First-principles data

r2SCAN gives Cu3CoTi8 in P4/mmm a titanium 3d occupation number per atom of 3.0, a mean energy of the filled titanium 3d states measured from the Fermi level of -1.43 eV, a cobalt 3d occupation number per atom of 7.8, a mean energy of the filled cobalt 3d states measured from the Fermi level of -2.39 eV, a copper 3d occupation number per atom of 9.7 and a mean energy of the filled copper 3d states measured from the Fermi level of -3.52 eV.

r2SCAN predicts that AlInZr4 in C2/m has a zirconium 4d occupation number per atom of 3.1, a mean energy of the filled zirconium 4d states measured from the Fermi level of -1.31 eV, an indium 5s occupation number per atom of 1.1, a mean energy of the filled indium 5s states measured from the Fermi level of -6.07 eV, an indium 5p occupation number per atom of 2.3 and a mean energy of the filled indium 5p states measured from the Fermi level of -2.34 eV.

r2SCAN+U gives CrNa2F4 in P21/c a chromium 3d occupation number per atom of 4.3, an occupied Cr 3d band centre relative to the VBM of -1.71 eV, a fluorine 2p occupation number per atom of 5.7 and an occupied F 2p band centre relative to the VBM of -5.90 eV.

r2SCAN predicts that CoW2 in I4/mcm has a tungsten 5d occupation number per atom of 5.0, a mean energy of the filled tungsten 5d states measured from the Fermi level of -2.91 eV, a cobalt 3d occupation number per atom of 7.8 and a mean energy of the filled cobalt 3d states measured from the Fermi level of -2.66 eV.

r2SCAN+rVV10 predicts that Au2Se in P4/nmm has a gold 5d occupation number per atom of 9.7, a mean energy of the filled gold 5d states measured from the Fermi level of -4.16 eV, a selenium 4p occupation number per atom of 4.5 and a mean energy of the filled selenium 4p states measured from the Fermi level of -4.30 eV.

r2SCAN predicts that Au2Sc2Ca in P4/mbm has a scandium 3d occupation number per atom of 1.9, a mean energy of the filled scandium 3d states measured from the Fermi level of -1.81 eV, a gold 5d occupation number per atom of 9.6 and a mean energy of the filled gold 5d states measured from the Fermi level of -5.08 eV.

r2SCAN predicts that Ga5PtLa3O14 in P321 has a lanthanum 5d occupation number per atom of 1.0, an occupied La 5d band centre relative to the VBM of -3.26 eV, a lanthanum 4f occupation number per atom of 0.2, an occupied La 4f band centre relative to the VBM of -2.44 eV, a platinum 5d occupation number per atom of 7.6 and an occupied Pt 5d band centre relative to the VBM of -3.30 eV.

r2SCAN gives Y5Sb3F in P63/mcm an yttrium 4d occupation number per atom of 2.2, a mean energy of the filled yttrium 4d states measured from the Fermi level of -2.31 eV, an antimony 5s occupation number per atom of 1.5, a mean energy of the filled antimony 5s states measured from the Fermi level of -10.16 eV, an antimony 5p occupation number per atom of 3.7 and a mean energy of the filled antimony 5p states measured from the Fermi level of -3.41 eV.

r2SCAN gives Pt4Ni4Co5 in I4/m a cobalt 3d occupation number per atom of 7.7, a mean energy of the filled cobalt 3d states measured from the Fermi level of -2.85 eV, a nickel 3d occupation number per atom of 8.8, a mean energy of the filled nickel 3d states measured from the Fermi level of -2.16 eV, a platinum 5d occupation number per atom of 9.0 and a mean energy of the filled platinum 5d states measured from the Fermi level of -3.92 eV.

r2SCAN predicts that Pr4Na5Si4O16F in I-4 has a fluorine 2p occupation number per atom of 5.6 and an occupied F 2p band centre relative to the VBM of -3.16 eV.

r2SCAN+U gives manganese disulfate in R3 a manganese 3d occupation number per atom of 4.8, an occupied Mn 3d band centre relative to the VBM of -4.34 eV, a sulfur 3p occupation number per atom of 1.2, an occupied S 3p band centre relative to the VBM of -6.19 eV, an oxygen 2p occupation number per atom of 4.8 and an occupied O 2p band centre relative to the VBM of -3.09 eV.

r2SCAN predicts that Pd3Hf2 in C2/m has a hafnium 5d occupation number per atom of 2.9, a mean energy of the filled hafnium 5d states measured from the Fermi level of -2.63 eV, a palladium 4d occupation number per atom of 9.2 and a mean energy of the filled palladium 4d states measured from the Fermi level of -3.64 eV.

r2SCAN+U+rVV10 predicts that CrN6H18I7 in C2/m has an iodine 5p occupation number per atom of 5.3 and an occupied I 5p band centre relative to the VBM of -1.47 eV.

r2SCAN predicts that Mo6InSe4S4 in P1 has an indium 5s occupation number per atom of 1.2, a mean energy of the filled indium 5s states measured from the Fermi level of -5.34 eV, an indium 5p occupation number per atom of 1.4, a molybdenum 4d occupation number per atom of 5.2, a mean energy of the filled molybdenum 4d states measured from the Fermi level of -2.51 eV and a selenium 4p occupation number per atom of 4.4.

r2SCAN+rVV10 gives C6H8Cl2N2O2Zn in Pc a carbon 2p occupation number per atom of 2.6, an occupied C 2p band centre relative to the VBM of -5.08 eV, an oxygen 2p occupation number per atom of 4.8, an occupied O 2p band centre relative to the VBM of -3.45 eV, a chlorine 3p occupation number per atom of 5.7 and an occupied Cl 3p band centre relative to the VBM of -0.92 eV.

r2SCAN+rVV10 gives SnGd2I2 in P-3m1 a gadolinium 5d occupation number per atom of 1.9, an occupied Gd 5d band centre relative to the VBM of -2.52 eV, a gadolinium 4f occupation number per atom of 7.1, an occupied Gd 4f band centre relative to the VBM of -5.78 eV, a tin 5s occupation number per atom of 1.4 and an occupied Sn 5s band centre relative to the VBM of -6.88 eV.